Relaxed structures from a DFT study of Sc on Ga's site at the threading screw (c-type) dislocation in GaN (P63mc)

They can include metastable forms and reference structures, such as a clean host or a free molecule. Learned potentials proposed many of the starting structures, and made any amorphous part.

The defect in the dipole's cell (Ga335N336Sc, charge +2, net moment 2 μB), relaxed in r2SCAN:
672
Lattice="17.5781 -19.2567 2.5678 20.6375 19.2567 -2.5087 0 0 10.3674" pbc="T T T"
N 15.374 13.308 -1.384
N 16.965 10.539 -1.338
N 23.313 10.562 -1.306
N 24.895 13.328 -1.293
N 20.139 10.553 -1.245
N 18.546 13.314 -1.187
N 21.722 13.324 -1.161
N 23.293 16.092 -0.988
Ga 13.753 8.703 -0.915
Ga 26.519 8.73 -0.89
N 20.115 16.085 -0.945
Ga 15.346 11.455 -0.797
Ga 15.35 5.956 -0.659
Ga 24.917 5.989 -0.681
Ga 16.943 8.706 -0.684
Ga 23.328 8.728 -0.671
Ga 24.924 11.474 -0.734
Ga 20.136 8.718 -0.601
Ga 18.537 11.459 -0.618
Ga 21.731 11.469 -0.598
Ga 16.936 14.206 -0.569
Ga 18.542 5.966 -0.513
Ga 21.73 5.98 -0.517
Ga 20.128 14.212 -0.458
Ga 23.32 14.219 -0.509
Ga 23.316 3.247 -0.352
Ga 16.956 3.217 -0.332
Ga 20.14 3.227 -0.285
N 4.252 3.24 -0.244
Ga 18.519 16.956 -0.236
Ga 21.704 16.963 -0.222
Ga 12.196 0.484 0.022
Ga 15.381 0.471 -0.015
Ga 18.56 0.471 -0.004
Ga 21.724 0.483 0.004
Ga 24.854 0.519 -0.022
N 32.804 3.204 0.023
N 7.494 3.228 0.072
N 9.241 0.418 0.22
Ga 2.633 2.289 0.237
Ga 23.369 -2.267 0.375
Ga 5.821 2.289 0.369
Ga 34.465 2.263 0.386
N 28.238 -3.174 0.496
Ga 13.82 -2.283 0.467
N 9.053 5.949 0.51
N 31.232 5.962 0.478
Ga 26.545 -2.252 0.613
Ga 31.257 2.217 0.672
N 29.59 3.2 0.662
N 10.62 8.706 0.699
N 29.658 8.727 0.733
Ga 24.972 -5.023 0.783
N 8.943 -3.148 0.775
N 10.736 3.215 0.833
N 7.428 -5.927 0.915
Ga 12.241 -5.029 0.895
Ga 10.631 -2.269 0.933
Ga 9.042 2.396 0.89
Ga 7.392 5.038 0.881
Ga 32.874 5.018 0.854
N 28.067 5.961 0.932
N 12.222 5.947 0.975
N 13.793 8.699 1.04
Ga 10.651 -7.775 1.135
Ga 26.565 -7.785 1.082
N 26.487 8.729 1.065
Ga 28.143 -5.011 1.192
N 31.355 -3.15 1.175
Ga 8.986 7.784 1.154
N 15.39 11.443 1.156
N 24.9 11.494 1.221
N 5.814 -3.166 1.319
N 26.491 3.177 1.335
Ga 29.717 5.026 1.315
N 15.372 5.922 1.297
N 24.902 5.956 1.274
N 16.964 8.689 1.269
N 23.314 8.72 1.283
N 18.555 11.462 1.334
Ga 9.061 -4.996 1.357
N 13.798 3.139 1.439
Ga 10.584 5.038 1.403
N 18.551 5.934 1.441
N 21.729 5.947 1.437
N 20.139 8.705 1.352
N 21.727 11.479 1.355
N 16.979 14.219 1.384
N 23.311 14.251 1.445
Ga 7.477 -7.774 1.494
Ga 29.738 -7.791 1.45
N 34.516 -3.168 1.524
Ga 12.165 7.793 1.54
Ga 28.116 7.804 1.543
N 20.139 14.237 1.495
Ga 29.698 -2.211 1.56
N 16.97 3.167 1.625
N 23.327 3.185 1.605
Ga 13.757 10.537 1.65
Ga 31.321 -5.036 1.695
N 7.166 -0.379 1.682
N 28.187 0.383 1.747
N 20.149 3.18 1.671
Ga 26.522 10.563 1.713
N 18.549 16.995 1.717
N 21.717 17.002 1.732
Ga 5.874 -5.037 1.784
N 4.169 -0.392 1.817
Ga 28.126 2.325 1.836
Ga 26.526 5.064 1.81
Ga 15.349 7.785 1.839
Ga 24.929 7.812 1.844
Ga 15.371 13.254 1.846
Ga 7.392 -2.263 1.897
N 1.027 -0.41 1.857
N 32.872 -0.373 1.899
N 36.071 -0.411 1.922
N 15.403 0.396 1.94
N 24.945 0.42 1.939
Ga 13.755 5.033 1.869
Ga 16.952 10.527 1.893
Ga 23.333 10.558 1.924
Ga 24.927 13.313 1.935
N 12.232 0.292 1.97
N 18.579 0.419 1.952
N 21.76 0.426 1.961
Ga 18.545 7.792 1.994
Ga 21.738 7.805 1.997
Ga 20.142 10.544 1.986
Ga 18.548 13.28 2.042
N 29.417 -0.274 2.135
Ga 12.229 2.229 2.058
Ga 16.951 5.044 2.093
Ga 23.333 5.063 2.077
Ga 21.735 13.299 2.068
Ga 4.245 -2.284 2.193
Ga 32.904 -2.301 2.164
N 2.623 2.35 2.193
Ga 20.143 5.052 2.156
Ga 23.322 16.053 2.239
N 15.399 -16.03 2.306
N 18.614 -16.023 2.253
N 17.011 -2.337 2.267
N 20.202 -2.327 2.252
N 23.404 -2.324 2.334
Ga 8.801 0.347 2.317
Ga 15.383 2.29 2.312
Ga 24.927 2.32 2.272
N 34.447 2.349 2.345
N 5.808 2.372 2.319
Ga 20.132 16.04 2.283
N 13.831 -2.362 2.418
Ga 18.561 2.301 2.389
Ga 21.744 2.31 2.386
N 17.004 -13.291 2.502
N 20.216 -13.285 2.511
N 18.611 -5.072 2.476
N 21.809 -5.065 2.528
N 18.61 -10.55 2.603
N 17.01 -7.814 2.623
N 20.213 -7.808 2.611
N 15.416 -5.081 2.573
N 26.632 -2.338 2.592
Ga 2.602 0.462 2.595
Ga 5.716 0.469 2.6
N 13.792 -13.295 2.657
N 23.429 -13.29 2.694
N 15.404 -10.554 2.68
N 21.818 -10.547 2.682
N 25.007 -5.051 2.739
Ga 13.843 -0.463 2.74
Ga 17 -0.454 2.69
Ga 20.171 -0.447 2.693
Ga 23.345 -0.435 2.718
Ga 26.52 -0.431 2.721
Ga 31.392 0.541 2.75
Ga 34.501 0.45 2.687
Ga 37.662 0.454 2.669
N 31.236 2.404 2.68
Ga 17.019 -16.974 2.803
N 13.812 -7.818 2.786
N 23.414 -7.801 2.753
N 12.231 -5.094 2.846
N 7.425 5.056 2.835
N 32.849 5.079 2.81
N 25.018 -10.55 2.918
N 12.201 -10.541 2.907
N 10.681 -2.424 2.888
N 8.965 2.262 2.854
N 26.602 -7.796 3.038
Ga 18.611 -3.204 2.968
Ga 21.793 -3.193 3.006
Ga 4.201 3.213 2.983
Ga 15.422 -14.228 3.127
Ga 18.61 -14.22 3.061
N 10.61 -7.776 3.092
Ga 15.443 -3.213 3.053
Ga 10.716 -0.542 3.091
N 9.033 7.768 3.111
Ga 21.794 -14.217 3.151
Ga 17.018 -11.472 3.235
Ga 20.203 -11.465 3.239
Ga 17.026 -5.963 3.194
Ga 20.205 -5.954 3.175
N 28.2 -5.058 3.151
Ga 24.986 -3.172 3.184
Ga 32.889 3.207 3.23
Ga 15.432 -8.722 3.335
Ga 18.614 -8.714 3.251
Ga 21.796 -8.708 3.32
Ga 23.385 -5.945 3.308
N 9.011 -4.999 3.317
Ga 12.308 -3.249 3.349
Ga 7.374 3.181 3.282
N 29.638 5.031 3.278
Ga 13.831 -11.471 3.386
Ga 23.385 -11.465 3.403
N 29.785 -7.796 3.407
Ga 13.854 -5.979 3.372
N 10.628 4.976 3.362
Ga 24.974 -8.71 3.538
N 7.434 -7.758 3.451
N 29.92 -2.466 3.519
N 12.205 7.756 3.497
N 28.07 7.794 3.5
Ga 12.241 -8.708 3.564
Ga 26.553 -5.953 3.608
N 31.412 -5.083 3.644
N 13.79 10.53 3.605
Ga 10.653 -11.467 3.68
Ga 10.657 -5.942 3.717
N 5.846 -4.985 3.742
Ga 28.173 -3.24 3.717
Ga 8.978 5.932 3.733
Ga 31.295 5.95 3.705
N 26.49 10.563 3.668
N 27.976 2.268 3.8
N 13.796 4.989 3.825
N 26.467 5.042 3.766
N 15.377 7.765 3.794
N 24.898 7.801 3.798
N 16.967 10.534 3.846
N 15.379 13.299 3.799
Ga 9.064 -8.698 3.897
Ga 28.149 -8.712 3.872
N 7.432 -2.183 3.855
Ga 29.655 3.22 3.892
N 18.554 7.779 3.947
N 21.728 7.792 3.949
Ga 10.573 8.702 3.926
N 20.144 10.547 3.939
N 23.316 10.56 3.877
N 24.899 13.327 3.891
Ga 29.748 -5.972 4.043
Ga 9.077 -3.184 3.974
N 12.24 2.181 4.004
Ga 10.567 3.151 4.005
N 16.967 5.012 4.047
N 23.308 5.037 4.03
Ga 29.704 8.72 3.96
N 18.557 13.3 3.996
N 21.726 13.32 4.022
Ga 7.476 -5.939 4.144
N 32.99 -2.284 4.107
N 4.258 -2.236 4.148
N 20.14 5.026 4.109
Ga 29.752 -0.712 4.165
N 24.879 2.282 4.224
Ga 12.159 5.94 4.203
Ga 28.109 5.977 4.159
N 20.128 16.078 4.237
N 23.299 16.09 4.195
N 15.383 2.248 4.265
N 18.558 2.264 4.343
N 21.728 2.273 4.339
Ga 13.752 8.701 4.269
Ga 26.521 8.729 4.293
Ga 31.395 -3.314 4.422
Ga 15.348 11.449 4.387
Ga 24.926 11.473 4.449
Ga 5.89 -3.189 4.542
N 2.656 0.5 4.547
N 5.872 0.523 4.537
Ga 15.349 5.954 4.524
Ga 24.918 5.99 4.503
Ga 16.944 8.703 4.5
Ga 23.329 8.727 4.513
N 16.975 -0.49 4.645
N 20.158 -0.483 4.647
N 34.503 0.495 4.629
N 37.681 0.493 4.621
Ga 26.493 3.271 4.567
Ga 20.138 8.714 4.583
Ga 18.542 11.45 4.566
Ga 21.733 11.467 4.585
Ga 16.949 14.183 4.619
N 13.776 -0.507 4.698
N 23.32 -0.481 4.671
N 26.435 -0.468 4.679
N 31.283 0.373 4.728
Ga 13.752 3.209 4.657
Ga 18.542 5.964 4.671
Ga 21.732 5.978 4.667
Ga 20.133 14.206 4.725
Ga 23.323 14.218 4.675
N 17.009 -16.916 4.76
Ga 34.537 -3.246 4.75
Ga 23.319 3.245 4.832
N 18.598 -3.227 4.923
Ga 7.512 -0.44 4.91
Ga 27.962 0.605 4.903
N 4.259 3.236 4.941
Ga 16.956 3.216 4.851
Ga 20.142 3.226 4.899
Ga 18.533 16.949 4.943
N 18.608 -14.175 5.015
N 15.392 -3.232 5.01
N 21.804 -3.223 4.963
Ga 4.26 -0.457 5.046
Ga 21.711 16.961 4.961
N 15.408 -14.18 5.083
N 21.806 -14.169 5.105
N 17.005 -5.968 5.148
N 20.212 -5.964 5.13
N 25.021 -3.211 5.146
Ga 1.063 -0.463 5.085
Ga 32.944 -0.542 5.088
Ga 36.096 -0.473 5.15
N 10.499 -0.43 5.078
N 17.008 -11.443 5.188
N 20.212 -11.439 5.192
N 18.611 -8.704 5.204
Ga 12.213 0.477 5.183
Ga 15.388 0.47 5.164
Ga 18.567 0.471 5.179
Ga 21.735 0.483 5.188
Ga 24.877 0.516 5.156
N 32.826 3.233 5.195
N 13.806 -11.443 5.34
N 15.406 -8.706 5.289
N 21.817 -8.704 5.274
N 13.798 -5.967 5.329
N 23.421 -5.961 5.264
N 12.178 -3.218 5.311
N 7.501 3.226 5.256
N 23.414 -11.45 5.358
Ga 2.637 2.287 5.421
Ga 15.424 -16.057 5.535
Ga 18.605 -16.049 5.481
N 12.2 -8.704 5.521
N 25.018 -8.716 5.495
Ga 17.007 -2.285 5.496
Ga 20.191 -2.28 5.48
N 9.307 0.322 5.462
Ga 5.83 2.282 5.549
N 10.609 -11.464 5.638
N 26.621 -5.954 5.568
Ga 23.376 -2.267 5.561
Ga 34.47 2.26 5.578
Ga 17.016 -13.301 5.732
Ga 20.197 -13.294 5.74
N 10.592 -5.939 5.677
Ga 18.61 -5.036 5.706
N 28.25 -3.171 5.678
Ga 13.831 -2.285 5.65
N 9.052 5.952 5.693
N 31.231 5.965 5.665
Ga 18.609 -10.544 5.833
N 28.198 -8.725 5.83
Ga 20.204 -7.788 5.842
Ga 15.427 -5.041 5.803
Ga 21.795 -5.031 5.757
Ga 26.562 -2.253 5.811
N 29.57 3.223 5.848
Ga 13.838 -13.299 5.88
Ga 23.377 -13.3 5.922
Ga 15.427 -10.547 5.91
Ga 21.794 -10.542 5.912
N 9.021 -8.701 5.853
Ga 17.02 -7.792 5.853
Ga 31.273 2.366 5.897
N 10.62 8.706 5.882
N 29.656 8.731 5.917
Ga 13.835 -7.795 6.017
Ga 23.389 -7.786 5.982
N 29.792 -5.953 5.999
Ga 24.976 -5.02 5.967
N 8.959 -3.152 5.955
N 10.732 3.217 6.004
Ga 32.887 5.044 6.046
Ga 24.978 -10.551 6.146
Ga 12.242 -10.545 6.134
N 7.432 -5.927 6.1
Ga 12.248 -5.036 6.078
Ga 10.653 -2.272 6.086
Ga 9.05 2.398 6.064
Ga 7.394 5.037 6.065
N 28.059 5.97 6.114
N 12.221 5.947 6.159
N 13.793 8.7 6.224
N 26.485 8.734 6.248
Ga 10.652 -7.776 6.318
Ga 26.566 -7.784 6.266
Ga 8.985 7.785 6.337
N 15.391 11.444 6.341
Ga 28.149 -5.01 6.379
N 31.374 -3.165 6.354
N 24.9 11.497 6.404
Ga 9.066 -4.996 6.54
N 5.818 -3.167 6.501
N 26.488 3.177 6.523
Ga 29.705 5.045 6.511
N 15.373 5.924 6.48
N 24.902 5.956 6.458
N 16.965 8.69 6.453
N 20.139 8.706 6.537
N 23.314 8.721 6.467
N 18.554 11.464 6.52
N 21.726 11.48 6.538
Ga 29.739 -7.792 6.634
N 13.8 3.145 6.617
Ga 10.582 5.039 6.58
N 18.552 5.935 6.625
N 21.729 5.948 6.621
N 16.976 14.224 6.573
N 23.31 14.252 6.629
Ga 7.478 -7.775 6.678
N 34.55 -3.21 6.706
Ga 12.164 7.793 6.722
Ga 28.112 7.811 6.728
N 20.139 14.236 6.678
Ga 29.718 -2.229 6.762
N 16.97 3.168 6.808
N 23.326 3.184 6.788
Ga 13.757 10.538 6.833
Ga 31.329 -5.043 6.88
N 7.178 -0.38 6.871
N 28.174 0.335 6.871
N 20.149 3.18 6.854
Ga 26.522 10.568 6.897
N 18.547 16.993 6.898
N 21.714 17.002 6.916
Ga 5.876 -5.038 6.968
N 33.028 -0.465 7.008
N 1.042 -0.412 7.039
N 4.176 -0.395 6.995
Ga 28.107 2.299 7.04
Ga 26.525 5.065 7
Ga 15.349 7.787 7.023
Ga 24.929 7.814 7.028
Ga 15.37 13.255 7.031
Ga 7.401 -2.276 7.075
N 36.111 -0.418 7.105
N 12.243 0.32 7.146
N 15.404 0.401 7.121
N 18.58 0.419 7.135
N 21.763 0.425 7.144
N 24.954 0.413 7.117
Ga 13.756 5.038 7.052
Ga 16.952 10.528 7.077
Ga 23.333 10.56 7.107
Ga 24.927 13.317 7.119
Ga 12.225 2.254 7.234
Ga 18.545 7.792 7.178
Ga 21.737 7.806 7.18
Ga 20.141 10.546 7.17
Ga 18.545 13.285 7.227
Ga 32.952 -2.338 7.341
N 29.425 -0.276 7.257
Ga 16.951 5.045 7.277
Ga 20.143 5.053 7.34
Ga 23.333 5.062 7.261
Ga 21.734 13.3 7.252
N 18.617 -16.023 7.437
Ga 4.249 -2.285 7.377
N 20.202 -2.327 7.436
N 2.629 2.349 7.377
Ga 23.319 16.054 7.423
N 15.401 -16.029 7.493
N 17.009 -2.334 7.451
N 23.406 -2.326 7.519
Ga 8.784 0.359 7.49
Ga 15.382 2.295 7.495
Ga 24.923 2.315 7.456
N 34.449 2.331 7.537
N 5.816 2.371 7.499
Ga 20.129 16.039 7.466
N 13.828 -2.35 7.603
Ga 18.561 2.301 7.573
Ga 21.743 2.309 7.57
N 17.006 -13.289 7.686
N 20.218 -13.286 7.695
N 18.61 -5.071 7.66
N 21.809 -5.065 7.711
N 13.798 -13.285 7.838
N 18.611 -10.549 7.787
N 17.01 -7.811 7.806
N 20.213 -7.808 7.795
N 15.413 -5.076 7.756
N 26.637 -2.345 7.785
Sc 31.335 0.433 7.809
Ga 2.61 0.461 7.778
Ga 5.711 0.47 7.784
N 23.43 -13.292 7.879
N 15.405 -10.549 7.864
N 21.818 -10.548 7.866
N 23.414 -7.802 7.937
N 25.008 -5.053 7.921
Ga 13.853 -0.453 7.927
Ga 17.001 -0.453 7.874
Ga 20.171 -0.447 7.876
Ga 23.347 -0.437 7.901
Ga 26.521 -0.441 7.927
Ga 34.528 0.42 7.871
Ga 37.68 0.452 7.853
N 31.242 2.432 7.869
Ga 17.023 -16.974 7.988
N 13.809 -7.81 7.971
N 12.222 -5.075 8.032
N 8.982 2.226 8.034
N 7.436 5.04 8.018
N 32.859 5.082 7.999
N 12.201 -10.537 8.091
N 25.018 -10.549 8.102
N 10.666 -2.362 8.056
Ga 18.612 -14.22 8.245
N 26.603 -7.795 8.222
Ga 15.44 -3.209 8.238
Ga 18.61 -3.203 8.152
Ga 21.793 -3.194 8.191
Ga 4.206 3.212 8.167
Ga 15.424 -14.225 8.311
Ga 21.796 -14.22 8.335
N 10.609 -7.768 8.276
N 28.204 -5.054 8.337
Ga 10.807 -0.499 8.264
N 9.033 7.765 8.295
Ga 17.019 -11.47 8.419
Ga 20.204 -11.466 8.422
Ga 18.613 -8.713 8.435
Ga 17.024 -5.961 8.378
Ga 20.204 -5.954 8.359
Ga 24.987 -3.176 8.37
Ga 32.892 3.207 8.432
Ga 15.43 -8.716 8.519
Ga 21.796 -8.708 8.504
Ga 23.386 -5.946 8.491
N 9.012 -4.979 8.502
Ga 12.295 -3.228 8.524
Ga 7.378 3.166 8.475
N 10.63 4.974 8.543
N 29.63 5.04 8.468
Ga 13.833 -11.463 8.57
Ga 23.386 -11.466 8.587
N 7.435 -7.752 8.635
N 29.785 -7.796 8.591
Ga 13.849 -5.969 8.556
Ga 12.24 -8.703 8.748
Ga 24.974 -8.709 8.722
N 29.938 -2.454 8.698
N 12.205 7.758 8.68
N 28.067 7.798 8.684
Ga 26.555 -5.951 8.792
N 31.414 -5.082 8.83
N 13.79 10.533 8.789
Ga 10.652 -11.461 8.865
Ga 10.653 -5.934 8.903
N 5.846 -4.977 8.926
Ga 28.19 -3.233 8.906
Ga 8.981 5.929 8.919
Ga 31.296 5.949 8.888
N 26.487 10.564 8.852
N 7.427 -2.159 9.036
N 27.971 2.248 8.985
N 13.799 4.992 9.009
N 26.464 5.041 8.953
N 15.378 7.768 8.978
N 24.897 7.802 8.982
Ga 9.064 -8.694 9.081
Ga 28.15 -8.711 9.056
Ga 29.646 3.222 9.076
N 18.553 7.781 9.13
N 21.726 7.795 9.133
Ga 10.573 8.702 9.11
Ga 29.704 8.72 9.144
Ga 29.749 -5.971 9.226
Ga 9.066 -3.163 9.168
N 12.253 2.189 9.183
Ga 10.607 3.169 9.228
N 16.967 5.014 9.231
N 23.305 5.039 9.214
Ga 7.477 -5.931 9.327
N 32.977 -2.264 9.302
N 4.255 -2.232 9.333
N 20.139 5.027 9.293
Ga 28.104 5.98 9.346
Ga 29.698 -0.713 9.431
N 15.385 2.249 9.449
N 24.871 2.282 9.406
Ga 12.163 5.944 9.387
N 18.557 2.265 9.526
N 21.724 2.275 9.523
Ga 31.393 -3.307 9.603
Ga 5.89 -3.179 9.729
N 2.646 0.501 9.731
N 5.842 0.537 9.715
Ga 26.496 3.258 9.743
N 16.967 -0.49 9.828
N 20.149 -0.484 9.83
N 34.489 0.478 9.834
N 37.675 0.492 9.807
Ga 13.759 3.211 9.845
N 17.015 -16.917 9.944
Ga 34.526 -3.23 9.935
N 13.76 -0.5 9.882
N 23.301 -0.481 9.853
N 26.386 -0.473 9.886
N 31.269 0.438 9.906
N 18.593 -3.227 10.107
N 21.798 -3.224 10.147
Ga 7.477 -0.405 10.115
Ga 27.968 0.533 10.116
N 18.611 -14.175 10.199
N 15.384 -3.229 10.194
Ga 4.249 -0.453 10.234
N 10.427 -0.352 10.22
N 15.409 -14.182 10.266
N 21.809 -14.171 10.288
N 17.002 -5.966 10.332
N 20.21 -5.966 10.313
N 25.008 -3.22 10.329
Ga 1.057 -0.463 10.27
Ga 32.885 -0.491 10.286
Ga 36.09 -0.478 10.333
N 17.008 -11.443 10.372
N 20.213 -11.44 10.375
N 18.61 -8.704 10.388
N 23.417 -5.965 10.448
N 23.417 -11.456 10.542
N 13.808 -11.441 10.524
N 15.404 -8.703 10.473
N 21.817 -8.707 10.458
N 13.792 -5.961 10.512
N 12.155 -3.2 10.486
Ga 15.426 -16.061 10.716
Ga 18.608 -16.048 10.665
N 12.199 -8.702 10.704
N 25.017 -8.718 10.678
Ga 17.003 -2.284 10.68
Ga 20.187 -2.28 10.664
N 10.609 -11.464 10.821
N 26.617 -5.957 10.751
Ga 17.017 -13.302 10.915
Ga 20.199 -13.295 10.924
N 10.588 -5.936 10.861
Ga 18.608 -5.037 10.89
Ga 21.793 -5.032 10.941
Ga 18.61 -10.545 11.017
N 9.02 -8.7 11.037
N 28.198 -8.725 11.013
Ga 17.019 -7.791 11.037
Ga 20.204 -7.79 11.025
Ga 15.424 -5.039 10.987
Ga 13.844 -13.296 11.069
Ga 23.383 -13.307 11.105
Ga 15.428 -10.545 11.094
Ga 21.796 -10.545 11.095
Ga 13.833 -7.792 11.201
Ga 23.388 -7.788 11.166
N 29.789 -5.951 11.182
Ga 24.979 -10.553 11.33
Ga 12.242 -10.545 11.318
